Computed values

| Formula | Case | Theory | Remark | Electric quadrupole coupling constant C_Q of the O-17 nucleus [MHz] | Asymmetry parameter η of the electric field gradient tensor |
|---|---|---|---|---|---|
| amorphous InGaZnO4 | O atom (neighbours Zn at 1.99 Å (which has 4 O), In at 2.01 Å (5 O), In at 2.18 Å (6 O); 3.32 Å from the defect) at an O vacancy (charge 0; the missing O was bonded to 1 In and 3 Zn; nearest metals Zn at 1.6 Å, In at 1.7 Å, Zn at 1.8 Å, Zn at 2.8 Å and Zn at 3.3 Å) | r²SCAN | such values missed their lab check; a learned potential made the glass; includes a lasting rearrangement of the glass | 3.58 | 0.67 |